Within HSE06 hybrid DFT, the (11-20) surface of PtNiO2 (R-3m) (7.1 Å film) (remark: not the ground state; doubtful: it includes the strain energy of another functional's geometry) is found to have a surface energy γ of 0.99 J/m².
Within PET-OMat-S (machine-learned potential), the (100) surface of Co$_5$Fe$_2$Si (Pbam) (7.2 Å film) is found to have a surface energy γ of 2.54 J/m².